Within HISS, In3GaS4 (Cmcm, No. 63) is found to have a mean atomic volume of 26 Å3/atom.
Ag2LiSbTe4 (I-42m, No. 121) was studied in r2SCAN, where its mass density equals 5.317 g/cm^3, its average distance from each atom to its closest neighbor equals 2.779 angstrom, its length of lattice vector a equals 6.522 angstrom, its unit-cell edge length c equals 12.55 angstrom and its average nearest-neighbor distance at the 4-coordinate Li site equals 2.848 angstrom.
Within r2SCAN0, Na2SiSeO6 (R3) (+2.25% biaxial strain in the (11-20) plane, other dimensions held) is found to have a calculated minimum vertical band gap of 6.436 eV, a ΔE vs. the undeformed cell of 8.554 meV per atom and an average in-plane stress (tensile positive) of 5.609 GPa.
Within r2SCAN, Ba3SrAg4P2As2 (Cm, No. 8) is found to have a directionally averaged hole effective mass (harmonic mean) of 0.092 m₀, a maximum zone-centre vibrational frequency of the computational cell of 257.8 cm^-1 and an energy relative to the composition-weighted average of Sr2Ag2PAs and Ba2Ag2PAs in their P-6m2 forms of 4.936 meV per atom.
Within rMS-RPBEl, KIF6 (R-3, No. 148) (remark: doubtful: this method may have relaxed the cell to another structure than the given one) is found to have a directionally averaged hole effective mass (harmonic mean) of 5.070 m₀.
Zr6Cr3Ir2Pt (Cmmm) was studied in HSE06, where its total magnetic moment per atom equals 0.3 μB per atom.
Ba4AsCl5 (Immm, No. 71) was studied in mTASK (remark: doubtful), where its directionally averaged hole effective mass (harmonic mean) equals 3.321 m₀.
CaYPt4In2 (P-6m2, No. 187) was studied in optB88-vdW, where its mean atomic volume equals 21 Å3/atom.
Mo2CSi (P63/mmc) was studied in PBEsol, where its electronic density of states near the Fermi level (within about 0.2 eV) equals 0.586 states/eV per atom.
Cs3NaSe (Pm-3m) was studied in PBEsol (remark: without LO-TO splitting), where its highest-frequency Γ mode without LO–TO splitting equals 95 cm^-1.
CdZnGe2Bi4 (I-4, No. 82) (under biaxial strain of -4.5% in the (001) plane) was studied in r2SCAN, where its strain perpendicular to the (001) plane equals 5.370 %.
Cd3Hg2STe4 (Imm2) was studied in PET-OMAD-S (machine-learned potential), where its B0 equals 43 GPa.
Within OFR2, Pb3Sn2S3Se2 (R3m) (remark: doubtful: the gap is so narrow that the bands may be crossed or inverted) is found to have a calculated minimum vertical band gap of 0.039 eV.
FeMn4 (I4/m, No. 87) (12 GPa) was studied in HSE06 (remark: doubtful: the run may have ended in a false, metastable or unconverged electronic or spin state), where its electronic density of states near the Fermi level (within about 0.4 eV) equals 0.518 states/eV per atom and its largest atomic spin magnetic moment equals 4.148 μB.
Hf3Sn2SSe9 (P3m1, No. 156) was studied in HSE06, where its calculated bandgap equals 1.1 eV.
When MnCo2Si (Fm-3m) is measured, the band gap is 0 eV (full-Heusler, metallic, no gap). Within LDA, Heusler MnCo2Si (Fm-3m) is found to have a calculated bandgap of 0.0 eV.